DFT results

crystal & space group & case & method & result & measured \\
\hline
Al48Ge11O96Ti & C2/m & - & DFT (r2SCAN) & density 3.95 g/cm³; energy above competing phases 17 meV/atom; cohesive energy 6.14 eV/atom & - \\
Ba3Al5 & P63/mmc & - & DFT (r2SCAN) & density 3.87 g/cm³; energy above competing phases 4 meV/atom; cohesive energy 3.30 eV/atom; states at Fermi level 0.42 per eV per atom & - \\
ordered Ta2Se0.5S0.5 & P4/nmm & - & rev-vdW-DF2 & density 12.90 g/cm³; energy above competing phases 25 meV/atom; states at Fermi level 0.61 per eV per atom & - \\
NZn3Zr3 & Fd-3m & - & DFT (PBEsol) & density 7.47 g/cm³; energy above competing phases -41 meV/atom; states at Fermi level 0.68 per eV per atom & - \\
Fe2Co5Si & P4/mmm & - & DFT (r2SCAN) & density 8.14 g/cm³; energy above competing phases 35 meV/atom; cohesive energy 4.93 eV/atom; states at Fermi level 0.69 per eV per atom & - \\
La4ZrN4 & R-3m & - & DFT (r2SCAN) & density 6.82 g/cm³; energy above competing phases 59 meV/atom; cohesive energy 5.92 eV/atom; states at Fermi level 0.51 per eV per atom & - \\
NbSn & P213 & - & DFT (r2SCAN) & density 8.70 g/cm³; energy above competing phases 57 meV/atom; cohesive energy 4.96 eV/atom; states at Fermi level 0.41 per eV per atom & - \\
Li2S3Si & Cmc21 & - & r²SCAN+rVV10 & density 1.98 g/cm³; energy above competing phases -14 meV/atom; cohesive energy 4.09 eV/atom & density 1.97 g/cm³ (equilibrium orthorhombic, calculated from lattice parameters) \\
Ni2Pd & I41/amd & - & DFT (r2SCAN) & density 10.19 g/cm³; energy above competing phases 43 meV/atom; cohesive energy 4.44 eV/atom; states at Fermi level 1.18 per eV per atom & - \\
Al7O48Ta16Zr & Fmmm & - & DFT (r2SCAN) & density 8.35 g/cm³; energy above competing phases 50 meV/atom; cohesive energy 7.15 eV/atom & - \\
BCV2 & Cmcm & - & DFT (r2SCAN) & density 5.69 g/cm³; energy above competing phases 46 meV/atom; cohesive energy 6.51 eV/atom; states at Fermi level 0.49 per eV per atom & - \\
P2-NaCoO2 & P63/mmc & - & DFT (r2SCAN) & density 5.07 g/cm³; energy above competing phases 13 meV/atom; cohesive energy 4.44 eV/atom & - \\
B14CdCu16Se32Sn & I-4 & without spin polarization & r²SCANh & density 5.73 g/cm³ & - \\
aluminate sodalite Al6Cd4O12Te & - & - & DFT (r2SCAN) & density 4.27 g/cm³; energy above competing phases -15 meV/atom; cohesive energy 5.25 eV/atom & - \\
Be3N2 & P63/mmc & - & r²SCAN+rVV10 & density 2.71 g/cm³; energy above competing phases 31 meV/atom; cohesive energy 5.48 eV/atom & density 2.71 g/cm³ (β, hexagonal, theoretical (X-ray) density) \\
Cl4Co5O11Te4 & P-1 & - & r²SCAN+U+rVV10 & density 4.78 g/cm³; energy above competing phases -4 meV/atom & - \\
Al4FeMn & P4/mmm & - & DFT (r2SCAN) & density 4.54 g/cm³; energy above competing phases 35 meV/atom; cohesive energy 3.93 eV/atom; states at Fermi level 0.21 per eV per atom & - \\
AgAlSe4Zn2 & I-42m & - & r²SCAN+rVV10 & density 5.17 g/cm³; energy above competing phases 10 meV/atom; cohesive energy 3.39 eV/atom & - \\
Cu2PTi & I41/amd & - & DFT (r2SCAN) & density 6.73 g/cm³; energy above competing phases 27 meV/atom; cohesive energy 4.60 eV/atom; states at Fermi level 0.50 per eV per atom & - \\
BiSnSe2Br & Pnma & - & r²SCAN+rVV10 & density 6.11 g/cm³; energy above competing phases 33 meV/atom; cohesive energy 3.12 eV/atom & - \\
TmCoSi2 & Cmcm & - & DFT (r2SCAN) & density 7.56 g/cm³; energy above competing phases 6 meV/atom; states at Fermi level 0.42 per eV per atom & - \\
Hf3N8Sc5 & R-3m & - & DFT (r2SCAN) & density 7.92 g/cm³; energy above competing phases -7 meV/atom; cohesive energy 7.00 eV/atom; states at Fermi level 0.20 per eV per atom & - \\
CoPu3 & Cmcm & - & DFT (r2SCAN) & density 13.97 g/cm³; energy above competing phases -1 meV/atom; cohesive energy 3.64 eV/atom; states at Fermi level 1.79 per eV per atom & density 14.76 g/cm³ (orthorhombic, X-ray density) \\
β-K2SO4-type Ba2O4Si & - & - & r²SCAN+rVV10 & density 5.53 g/cm³; energy above competing phases -83 meV/atom; cohesive energy 6.28 eV/atom & density 5.48 g/cm³ (Eu2+-activated phosphor) \\
CuS4Ta2 & P3m1 & - & DFT (r2SCAN) & density 7.27 g/cm³; energy above competing phases 32 meV/atom; cohesive energy 5.57 eV/atom; states at Fermi level 0.31 per eV per atom & - \\
CoSn & P63/mmc & - & DFT (r2SCAN) & density 8.53 g/cm³; energy above competing phases 86 meV/atom; cohesive energy 3.91 eV/atom; states at Fermi level 0.51 per eV per atom & - \\
FeZn3Zr4 & Im-3m & - & DFT (r2SCAN) & density 7.11 g/cm³; energy above competing phases 55 meV/atom; cohesive energy 4.20 eV/atom; states at Fermi level 0.62 per eV per atom & - \\
Cd2I6Pb & R-3 & - & r²SCAN+rVV10 & density 5.78 g/cm³; energy above competing phases 9 meV/atom; cohesive energy 2.32 eV/atom & - \\
GeInSb & P-3m1 & - & r²SCAN+rVV10 & density 5.56 g/cm³; energy above competing phases 146 meV/atom; cohesive energy 3.16 eV/atom; states at Fermi level 0.11 per eV per atom & - \\
HgNb2O6 & Pbcn & - & DFT (r2SCAN) & density 6.95 g/cm³; energy above competing phases 5 meV/atom; cohesive energy 5.72 eV/atom & - \\
ε-VO(PO4) & Cc & - & DFT (r2SCAN) & density 3.29 g/cm³; energy above competing phases -72 meV/atom; cohesive energy 5.59 eV/atom & - \\
Ge3Mo5 & I4/mcm & - & DFT (r2SCAN) & density 9.64 g/cm³; energy above competing phases 47 meV/atom; cohesive energy 5.08 eV/atom; states at Fermi level 0.53 per eV per atom & - \\